First-principles data

La2CoCuGe4 (Amm2)
functional: DFT-r2SCAN
net magnetic moment μ: 0.00 Bohr magnetons per atom